Simulation summary

Task: estimate the TASK on r²SCAN geometries result for zirconium-doped GaAs (F-43m) with a dopant concentration of 6.9×10²⁰ atoms/cm³ (3.12% of the gallium replaced) (periodic charge-neutral doping, pristine r2SCAN lattice constants, SOC not included) (remark: not checked against measurements).
Answer: ε̄_d(maj) − EV of the Zr d level in the conduction band, majority spin 2.61 eV, lower band edge of the majority-channel Zr d resonance in the conduction band with respect to the VBM 2.30 eV, top of the majority-spin Zr d level in the conduction band above the valence band edge 2.78 eV, fractional occupation of the majority-spin Zr d level in the CB 0.0 % and fraction on Zr of the Zr d level in the majority-spin conduction band 32 %